According to r²SCAN, the (010) monoclinic SrCaLaTaO$_{6}$ surface [P2$_{1}$, No. 4] has a surface energy of 1.2 J m-2.
According to r2SCAN+rVV10, the (112) surface of VMnP [Pnma] has a surface energy of 2.1 J m-2.
At the r²SCAN level, the (113) orthorhombic PdAu$_{2}$O$_{4}$ surface [Fddd, No. 70] shows a surface energy of 0.8 J m-2.
According to r²SCAN, the (102) tetragonal CuInSi$_{2}$P$_{4}$ surface [I$\bar{4}$, No. 82] has a surface energy of 1.0 J m-2.
According to r²SCAN, the (111) surface of Ti3Ni20B6 [Fm-3m] (no spin) has a surface energy of 2.4 J m-2.
According to r2SCAN+rVV10, the (010) orthorhombic CuZn$_{5}$S$_{5}$I surface [Pmc2$_{1}$, No. 26] has a surface energy of 0.2 J m-2.
At the r2SCAN+U level, the (0001) alpha-alumina surface shows a surface energy of 1.9 J m-2. Experimentally, Al2O3 (R-3c) has a mean surface energy of 1 J/m² (from equilibrium with liquid nickel, sessile drop).
At the r²SCAN level, the (10$\bar{1}$0) hexagonal HfCo$_{3}$B$_{2}$ surface [P6/mmm, No. 191] (no spin) shows a surface energy of 2.8 J m-2.
According to r²SCAN, the (101) wurtz-kesterite Ag$_{2}$ZnSiS$_{4}$ surface has a surface energy of 0.5 J m-2.
According to r²SCAN, the (010) monoclinic Ag$_{3}$Zn$_{2}$TaO$_{6}$ surface [C2/m, No. 12] has a surface energy of 0.7 J m-2.
According to r2SCAN+rVV10, the (001) surface of Li4ZnGa2SnO8 [P43212] has a surface energy of 1.1 J m-2.
At the r²SCAN level, the (110) surface of Y2(CN2)3 [C2/m] shows a surface energy of 0.5 J m-2.
According to GGA-PBEsol, the (100) cubic ScHf$_{3}$C$_{4}$ surface [Pm$\bar{3}$m, No. 221] has a surface energy of 1.9 J m-2.
At the r²SCAN level, the (01$\bar{1}$) triclinic Sc$_{17}$Ti$_{4}$Ta$_{4}$C$_{21}$ surface [P$\bar{1}$, No. 2] shows a surface energy of 2.2 J m-2.
At the r2SCAN+rVV10 level, the (21$\bar{3}$0) hexagonal K$_{2}$Hg surface [P6$_{3}$/mmc, No. 194] shows a surface energy of 0.1 J m-2.
At the r2SCAN+rVV10 level, the (11$\bar{1}$) monoclinic Ac$_{2}$MgZrTe$_{6}$ surface [P2$_{1}$/c, No. 14] shows a surface energy of 0.6 J m-2.